First-principles data

Compound; Space group; System; Theory; Remark; Result
diamond cubic Si; Fd-3m, #227; substitutional Cl atom (ClSi), net spin moment: 1 μB for charge +2, 0 μB for charge +1; r2SCAN; "the spin is unsure; may be a broken-symmetry spin state; one charge would lose its carrier to a band"; "generalised configuration coordinate offset ΔQ between the +2 and +1 charge states 1.18 amu^½ Å; maximum displacement of any atom between the q = +2 and q = +1 geometries 0.16 Å"
monoclinic HfO2; P21/c; In on Hf's site next to a vacancy of O, on the O site with 3 Hf neighbours at a mean 2.08 Å, net spin 0 μB at charge +1 and 1 μB at charge 0; DD-r2SCAN; one charge is never the lowest (negative U); "generalised configuration coordinate offset ΔQ between the +1 and 0 charge states 4.38 amu^½ Å; maximum displacement of any atom between the q = +1 and q = 0 geometries 0.31 Å"
β-Ga2O3; C2/m, #12; Pt-for-Ga substitution (PtGa), Ga site surrounded by 6 O atoms averaging 2.00 Å away, m_tot(q = +1) = 0 μB, m_tot(q = 0) = 1 μB; r2SCAN; -; "generalised configuration coordinate offset ΔQ between the +1 and 0 charge states 2.24 amu^½ Å; maximum displacement of any atom between the q = +1 and q = 0 geometries 0.28 Å"
monoclinic ZrO2; -; Zr monovacancy (VZr), net spin moment: 0 μB for charge 0, 1 μB for charge -1; DD-r2SCAN; -; "generalised configuration coordinate offset ΔQ between the 0 and -1 charge states 5.08 amu^½ Å; maximum displacement of any atom between the q = 0 and q = -1 geometries 0.82 Å"
α-Al2O3; R-3c, #167; Cr-for-Al substitution (CrAl), net spin moment: 4 μB for charge -1, 5 μB for charge -2; DD-r2SCAN; -; "generalised configuration coordinate offset ΔQ between the -1 and -2 charge states 3.32 amu^½ Å; maximum displacement of any atom between the q = -1 and q = -2 geometries 0.40 Å"
InGaZnO4; P2/m, #10; In monovacancy (VIn), with an ordered cation distribution, In sublattice site surrounded by 6 O at 2.19 Å on average, net spin moment 2 μB when the charge is -1 and 1 μB when it is -2; HSE06; one charge is never the lowest (negative U); "generalised configuration coordinate offset ΔQ between the -1 and -2 charge states 2.94 amu^½ Å; maximum displacement of any atom between the q = -1 and q = -2 geometries 0.19 Å"
H interstitial near the amorphous Al2O3/amorphous InGa3Zn2O8 interface; -; 0.6 Å deep in the amorphous InGa3Zn2O8 measured from interface #1, number of bonds: 1 to O for charge +1 e, 1 to Zn for charge -1 e; HSE06; "one site in one model; one charge is only metastable; its depth differs with its charge; this method missed its lab check; includes rebonding"; mass-weighted structural difference between the equilibrium geometries in charge states +1 and 0 6.7 amu^½ Å
wurtzite GaN; -; Mn–vacancy complex (MnGa–VGa), net spin moment: 1 μB for charge +2, 2 μB for charge +1; DD-r2SCAN; "the spin is unsure; may be a broken-symmetry spin state"; "generalised configuration coordinate offset ΔQ between the +2 and +1 charge states 1.97 amu^½ Å; maximum displacement of any atom between the q = +2 and q = +1 geometries 0.18 Å"
interstitial H in the near-interface region of a pseudomorphic Al0.5Ga0.5N/GaN(0001) heterostructure; -; 2.4 Å into the Al0.5Ga0.5N from interface 1, the Ga face, (0001), of GaN against Al0.5Ga0.5N, bonded to 1 N at charge +1, bonded to 2 Al + 1 Ga at charge -1; HSE06; "one site in one model; its depth differs with its charge; this method missed its lab check; includes rebonding"; mass-weighted structural difference between the equilibrium geometries in charge states +1 and -1 8.5 amu^½ Å
α-quartz SiO2; -; P–vacancy complex (PSi–VO), net spin moment: 1 μB for charge +2, 0 μB for charge +1, metastable defect configuration for charge +1; HISS; -; "generalised configuration coordinate offset ΔQ between the +2 and +1 charge states 2.37 amu^½ Å; maximum displacement of any atom between the q = +2 and q = +1 geometries 0.31 Å"
4H-SiC; -; Pd-for-Si substitution (PdSi), Si(h) site, total magnetization 1 μ_B (q = +1) and 2 μ_B (q = 0); HISS; -; "generalised configuration coordinate offset ΔQ between the +1 and 0 charge states 0.81 amu^½ Å; maximum displacement of any atom between the q = +1 and q = 0 geometries 0.08 Å"
β-Si3N4; P63/m; P on Si's site, net spin 1 μB at charge -2 and 0 μB at charge -3; r2SCAN; "it has rearranged away from the named sites; one charge is never the lowest (negative U)"; "generalised configuration coordinate offset ΔQ between the -2 and -3 charge states 2.14 amu^½ Å; maximum displacement of any atom between the q = -2 and q = -3 geometries 0.27 Å"
Si vacancy near the interface of SiO2 on Si(001) under 1.5% biaxial tension; -; 2.1 Å deep on the Si side of interface 1, 4 Si bonds at the site; HSE06; "one site in one model; the defect moves or rebonds away from this site; includes a wider rearrangement of the stack; this method missed its lab check; includes rebonding"; mass-weighted structural difference between the equilibrium geometries in charge states +2 and 0 10.5 amu^½ Å
ZB GaAs; -; Si–vacancy complex (SiGa–VAs), net spin moment: 0 μB for charge 0, 1 μB for charge -1; HSE06; the same atoms are lower as another defect; "generalised configuration coordinate offset ΔQ between the 0 and -1 charge states 5.65 amu^½ Å; maximum displacement of any atom between the q = 0 and q = -1 geometries 0.62 Å"
interstitial H near the interface of amorphous Al2O3 on amorphous In3GaZn2O8; -; 3.2 Å into the amorphous Al2O3 from interface 1, bonded to 1 O at charge +1, bonded to 2 Al + 1 Zn at charge -1; HSE06; "one site in one model; one charge is only metastable; this method missed its lab check; includes rebonding"; mass-weighted structural difference between the equilibrium geometries in charge states +1 and 0 8.3 amu^½ Å